Computed values

Co5Si3 in Cmmm was studied in DFT (r2SCAN), where its density equals 7.57 g/cm³, its cohesive energy equals 5.04 eV/atom and its states at Fermi level equals 0.44 per eV per atom.
Se5Sr3Zr in Fmmm was studied in DFT (r2SCAN), where its density equals 4.34 g/cm³, its energy above competing phases equals 36 meV/atom and its cohesive energy equals 4.71 eV/atom.
Within DFT (r2SCAN), Y6Ni2Ag in Immm is found to have a density of 5.62 g/cm³, an energy above competing phases of 13 meV/atom, a cohesive energy of 4.34 eV/atom and a states at Fermi level of 1.06 per eV per atom.
CGeSn in P-1 was studied in DFT (r2SCAN), where its density equals 5.06 g/cm³, its energy above competing phases equals 48 meV/atom, its cohesive energy equals 4.87 eV/atom and its states at Fermi level equals 0.02 per eV per atom.
Within DFT (r2SCAN), Cu3O3Sc in P-1 is found to have a density of 5.22 g/cm³, an energy above competing phases of 66 meV/atom and a cohesive energy of 5.10 eV/atom.
HfMn2O6V2 in Pnma was studied in r2SCAN+U, where its density equals 6.46 g/cm³ and its energy above competing phases equals 101 meV/atom.
AlCrGa2Ru4 in P4/mmm was studied in DFT (r2SCAN), where its density equals 9.71 g/cm³, its energy above competing phases equals -1 meV/atom, its cohesive energy equals 5.11 eV/atom and its states at Fermi level equals 1.01 per eV per atom.
rubidium ferrite (RbFeO2) in R-3c was studied in r2SCAN+U, where its density equals 4.22 g/cm³.
FeNaS2 in I4/mcm was studied in DFT (r2SCAN), where its density equals 3.05 g/cm³ and its cohesive energy equals 3.78 eV/atom.
Ir2Te6W in P-1 was studied in r2SCAN+rVV10, where its density equals 9.42 g/cm³, its energy above competing phases equals 35 meV/atom, its cohesive energy equals 4.52 eV/atom and its states at Fermi level equals 0.12 per eV per atom.
Within DFT (r2SCAN), CrMg2O4 in Fd-3m is found to have a density of 3.84 g/cm³, an energy above competing phases of 74 meV/atom and a cohesive energy of 5.20 eV/atom.
Within DFT (r2SCAN), BaGe2N5Nb in P2_12_12_1 is found to have a density of 5.13 g/cm³, an energy above competing phases of 29 meV/atom and a cohesive energy of 5.15 eV/atom.
B2FeRh5Ti2 in P4/mbm was studied in DFT (r2SCAN), where its density equals 9.11 g/cm³, its energy above competing phases equals 63 meV/atom, its cohesive energy equals 6.01 eV/atom and its states at Fermi level equals 0.52 per eV per atom.
ZrMoO4 in P21/c was studied in DFT (r2SCAN), where its density equals 6.10 g/cm³, its energy above competing phases equals 22 meV/atom, its cohesive energy equals 6.69 eV/atom and its states at Fermi level equals 0.08 per eV per atom.
Within DFT (r2SCAN), DyN2Zr3 in I4/mmm is found to have a density of 7.57 g/cm³, an energy above competing phases of 103 meV/atom and a states at Fermi level of 0.44 per eV per atom.
AuCuNiSe in Cmcm was studied in r2SCAN+rVV10, where its density equals 9.59 g/cm³, its energy above competing phases equals 205 meV/atom, its cohesive energy equals 3.89 eV/atom and its states at Fermi level equals 0.38 per eV per atom.